Computed values

r2SCAN on HSE06 geometries run on bixbyite In2O3 (Ia-3), interstitial N, charge +1, spin 1, about C1 symmetry, nucleus: O with 1 N at 1.25 Å and 2 In at 2.19 to 2.36 Å, part of the defect, 1.25 Å from the atom with the most spin (remark: in a test radical the isotropic part was over 25% off the all-electron value) finished: isotropic ¹⁷O hyperfine constant A_iso = -41.1 MHz, A_dip(¹⁷O) (A∥ = A_iso + 2A_dip) = 28.3 MHz
r2SCAN on HSE06 geometries run on α-aluminum oxide, As_Al, charge -3, spin 1/2, about C1 symmetry, nucleus: O with 3 Al at 1.77 to 1.84 Å, 2.35 Å from the atom with the most spin (remark: this charge is never the stable one; in a test radical the isotropic part was over 25% off the all-electron value) finished: isotropic ¹⁷O hyperfine constant A_iso = -102 MHz, A_dip(¹⁷O) (A∥ = A_iso + 2A_dip) = -15.8 MHz
hybrid DFT (HSE06) run on zircon-type hafnium orthosilicate, Vac_Si, charge -3, spin 1/2, about Cs symmetry, nucleus: O with 1 Si at 1.62 Å and 2 Hf at 2.26 Å, 2.22 Å from the atom with the most spin (remark: this charge is never the stable one) finished: isotropic ¹⁷O hyperfine constant A_iso = -80.4 MHz, A_dip(¹⁷O) (A∥ = A_iso + 2A_dip) = -13.3 MHz, ¹⁷O quadrupolar coupling constant CQ = -3.89 MHz, electric field gradient asymmetry parameter = 0.87, net spin within the atom's Voronoi cell = 0.080 electrons, s-orbital spin population in the atom's PAW sphere = 0.010 electrons
r2SCAN on HSE06 geometries run on monoclinic zirconium dioxide (P21/c), nearest-neighbor F_O–Vac_O pair, charge 0, spin 1/2, on the O site with 4 Zr at a mean 2.21 Å and the O site with 3 Zr at a mean 2.09 Å, about C1 symmetry, nucleus: O with 4 Zr at 2.13 to 2.31 Å, 3.95 Å from the atom with the most spin (remark: in a test radical the isotropic part was over 25% off the all-electron value) finished: isotropic ¹⁷O hyperfine constant A_iso = -5.75 MHz, A_dip(¹⁷O) (A∥ = A_iso + 2A_dip) = -3.17 MHz
PBEsol on HSE06 geometries run on alpha-quartz silicon dioxide (P3221), nearest-neighbor Al_Si–N_O pair, charge 0, spin 1, about C1 symmetry, nucleus: O with 2 Si at 1.59 to 1.63 Å, 2.72 Å from the atom with the most spin finished: isotropic ¹⁷O hyperfine constant A_iso = -2.71 MHz, A_dip(¹⁷O) (A∥ = A_iso + 2A_dip) = -1.36 MHz, ¹⁷O quadrupolar coupling constant CQ = -4.74 MHz, net spin within the atom's Voronoi cell = 0.020 electrons
r2SCAN on HSE06 geometries run on monoclinic hafnia (P21/c), Vac_O, charge -1, spin 1/2, on the O site with 4 Hf at a mean 2.20 Å, about C1 symmetry, nucleus: O with 3 Hf at 2.02 to 2.10 Å, 2.08 Å from the atom with the most spin (remark: in a test radical the isotropic part was over 25% off the all-electron value) finished: isotropic ¹⁷O hyperfine constant A_iso = -6.62 MHz, A_dip(¹⁷O) (A∥ = A_iso + 2A_dip) = -3.06 MHz
r2SCAN on HSE06 geometries run on cubic Y2O3 (Ia-3), interstitial H, charge 0, spin 1/2, about C3 symmetry, nucleus: O with 4 Y at 2.26 to 2.32 Å and 1 H at 2.51 Å, 2.51 Å from the atom with the most spin, mean of 3 alike (remark: this charge is never the stable one; in a test radical the isotropic part was over 25% off the all-electron value) finished: isotropic ¹⁷O hyperfine constant A_iso = -15.3 MHz, A_dip(¹⁷O) (A∥ = A_iso + 2A_dip) = -9.14 MHz
hybrid DFT (HSE06) run on sinoite (disilicon dinitride oxide), nearest-neighbor H_i–H_i pair, charge +1, spin 1/2, about C1 symmetry, nucleus: O with 2 Si at 1.62 to 1.63 Å, 2.22 Å from the atom with the most spin (remark: this charge is never the stable one) finished: isotropic ¹⁷O hyperfine constant A_iso = -28.5 MHz, A_dip(¹⁷O) (A∥ = A_iso + 2A_dip) = -7.27 MHz, ¹⁷O quadrupolar coupling constant CQ = -5.28 MHz, electric field gradient asymmetry parameter = 0.03, net spin within the atom's Voronoi cell = 0.039 electrons, s-orbital spin population in the atom's PAW sphere = 0.003 electrons
DD-PBE0 on HSE06 geometries run on wurtzite zinc(II) oxide (P63mc), Cu_Zn, charge +1, spin 1, about C1 symmetry, nucleus: O with 1 Cu at 1.91 Å and 3 Zn at 1.99 to 2.02 Å, 1.91 Å from the atom with the most spin finished: isotropic ¹⁷O hyperfine constant A_iso = -6.44 MHz, A_dip(¹⁷O) (A∥ = A_iso + 2A_dip) = 5.27 MHz, net spin within the atom's Voronoi cell = 0.119 electrons
hybrid DFT (HSE06) run on rutile germania (P42/mnm), Vac_Ge, charge -2, spin 1, about Ci symmetry, nucleus: O with 3 Ge at 1.86 to 1.93 Å, 2.55 Å from the atom with the most spin, mean of 2 alike finished: isotropic ¹⁷O hyperfine constant A_iso = -2.59 MHz, A_dip(¹⁷O) (A∥ = A_iso + 2A_dip) = -2.23 MHz, ¹⁷O quadrupolar coupling constant CQ = 7.60 MHz, electric field gradient asymmetry parameter = 0.09, net spin within the atom's Voronoi cell = 0.022 electrons, s-orbital spin population in the atom's PAW sphere = 0.001 electrons
r2SCAN on HSE06 geometries run on IGZO (P2/m), nearest-neighbor Ga_Zn–O_i pair, Ga and Zn ordered in rows, charge 0, spin 1/2, about C1 symmetry, nucleus: O with 2 Ga at 1.81 to 1.88 Å, part of the defect and with the most spin (remark: this charge is never the stable one; in a test radical the isotropic part was over 25% off the all-electron value) finished: isotropic ¹⁷O hyperfine constant A_iso = -86.6 MHz, A_dip(¹⁷O) (A∥ = A_iso + 2A_dip) = -87.3 MHz
hybrid DFT (HSE06) run on monoclinic gallium(III) oxide, Cr_Ga, charge +1, spin 1, on the Ga site with 6 O at a mean 2.00 Å, about Cs symmetry, nucleus: O with 2 Ga at 1.86 to 2.01 Å and 1 Cr at 1.88 Å, 1.88 Å from the atom with the most spin, mean of 2 alike finished: isotropic ¹⁷O hyperfine constant A_iso = 2.17 MHz, A_dip(¹⁷O) (A∥ = A_iso + 2A_dip) = 2.33 MHz, ¹⁷O quadrupolar coupling constant CQ = 4.14 MHz, electric field gradient asymmetry parameter = 0.61, net spin within the atom's Voronoi cell = 0.006 electrons, s-orbital spin population in the atom's PAW sphere = -0.001 electrons
hybrid DFT (HSE06) run on HZO (Pc), nearest-neighbor F_O–H_i pair, polar orthorhombic phase, Hf and Zr in alternate (001) planes, charge -1, spin 1/2, on the O site with 1 Hf and 2 Zr at a mean 2.11 Å, about C1 symmetry, nucleus: O with 2 Hf at 2.11 to 2.22 Å and 2 Zr at 2.15 to 2.27 Å, 2.15 Å from the atom with the most spin (remark: this charge is never the stable one) finished: isotropic ¹⁷O hyperfine constant A_iso = -1.04 MHz, A_dip(¹⁷O) (A∥ = A_iso + 2A_dip) = -3.26 MHz, ¹⁷O quadrupolar coupling constant CQ = -1.32 MHz, electric field gradient asymmetry parameter = 0.30, net spin within the atom's Voronoi cell = 0.044 electrons, p-projected spin magnetization within the atom's PAW sphere = 0.009 electrons
r2SCAN on HSE06 geometries run on rutile SnO2 (P42/mnm), Al on Sn's site next to a vacancy of O, charge +2, spin 1/2, about Cs symmetry, nucleus: O with 1 Al at 1.91 Å and 2 Sn at 2.12 to 2.13 Å, 2.63 Å from the atom with the most spin, mean of 2 alike (remark: in a test radical the isotropic part was over 25% off the all-electron value) finished: isotropic ¹⁷O hyperfine constant A_iso = -13.2 MHz, A_dip(¹⁷O) (A∥ = A_iso + 2A_dip) = -13.9 MHz